Calculated properties

compound	functional	remark	valence band step from the substrate to the film [eV]	conduction band step from the substrate to the film [eV]
hexagonal gallium nitride (10-10) on top of magnesium chloride (0001)	r2SCAN+rVV10 with HSE06 band edges	-	2.59	-1.22
ZnPtF6(01-12) on top of magnesium tantalate (101)	r2SCAN+rVV10 with HSE06 band edges	-	-1.03	-1.20
P-4m2 Ga2AsP(100) [zincblende (110)] on P21/c Sr2B2O5(001), fit 2	r2SCAN+rVV10 with HSE06 band edges	-	4.04	-0.368
cobalt(II) fluoride (101) on top of germanium monosulfide (100)	r2SCAN+rVV10 with HSE06 band edges	-	-2.48	0.803
barium antimonate (11-20) on top of InPS4(100)	r2SCAN+rVV10 with HSE06 band edges	-	-1.43	-0.0306
manganese titanate (01-12) on top of calcium carbonate (10-11), lattice match 2	r2SCAN+rVV10 with HSE06 band edges	-	1.11	-2.67
indium monoselenide (0001) (P63/mmc) on top of trigonal lanthanum oxide (0001)	r2SCAN+rVV10 with HSE06 band edges	-	0.548	-3.60
cubic zinc sulfide (110) on top of beryllium selenide (110)	r2SCAN+rVV10 with HSE06 band edges	-	-0.540	-0.471
R-3m Al4C3(0001) on P-3m1 La2O3(0001)	r2SCAN+rVV10 with HSE06 band edges	-	1.98	-1.15
I-42m Cu2ZnGeS4(001) on I-42m Zr3GeO8(001)	r2SCAN+rVV10 with HSE06 band edges	-	4.11	0.0588
RbHoO2(0001) on top of molybdenum diselenide (0001)	r2SCAN+rVV10 with HSE06 band edges	4f levels left out	0.480	4.14
barium nickelate (10-10) on top of La4Ti3O12(0001)	r2SCAN+rVV10 with HSE06 band edges	-	-0.260	-1.56
zinc selenide (111)A on top of lanthanum oxytelluride (101), lattice match 3	r2SCAN+rVV10 with HSE06 band edges	-	-0.391	-0.667
F-43m GaN(110) on Fd-3m Ag2MoO4(110)	r2SCAN+rVV10 with HSE06 band edges	-	-0.140	-0.631
yttrium fluoride (010) on top of BaCu2S2(100)	r2SCAN+rVV10 with HSE06 band edges	-	-7.24	1.04
SrAgP(0001) on top of molybdenum diselenide (0001)	r2SCAN+rVV10 with HSE06 band edges	-	1.20	0.741
Fm-3m LiBr(110) on R-3m KPrTe2(10-14)	r2SCAN+rVV10 with HSE06 band edges	4f levels left out	-2.57	1.96
F-43m SiC(111)B on Pn-3m Cu2O(111), fit 2	r2SCAN+rVV10 with HSE06 band edges	-	0.174	0.445
bismuth oxychloride (001) on top of calcium zirconate (010)	r2SCAN+rVV10 with HSE06 band edges	-	-1.66	-3.93
neodymium nitride (100) on top of tantalum oxynitride (100)	r2SCAN+rVV10 with HSE06 band edges	4f levels left out	2.90	0.319
Fm-3m SrTe(100) on R-3m Ba2NF(0001)	r2SCAN+rVV10 with HSE06 band edges	-	-0.943	-0.584
Pnma GeSe(100) on F-43m BeTe(110)	r2SCAN+rVV10 with HSE06 band edges	-	0.652	-0.400
I-42d MgGeAs2(100) on Fm-3m Cs2PtCl6(111)	r2SCAN+rVV10 with HSE06 band edges	-	2.07	0.431
tantalum(V) nitride (001) on top of barium fluoride (110)	r2SCAN+rVV10 with HSE06 band edges	-	4.89	-1.71